| Compound | Symmetry | Case | Theory | Result |
|---|---|---|---|---|
| orthorhombic Be2OsNi2Pa | Cmmm | partner: Mg(0001) | DFT (r2SCAN) | r2SCAN work of adhesion to Mg(0001) 2.25 J m⁻²; Wad/W_coh with Mg(0001) (r2SCAN) 1.84 |
| hexagonal BeZr3B5 | P-62m | partner: Mg(0001) | DFT (r2SCAN) | r2SCAN work of adhesion to Mg(0001) 3.39 J m⁻²; Wad/W_coh with Mg(0001) (r2SCAN) 2.77 |
| orthorhombic HoB3 | Pmc21 | partner: Mg(0001) | DFT (r2SCAN) | r2SCAN work of adhesion to Mg(0001) 2.12 J m⁻² |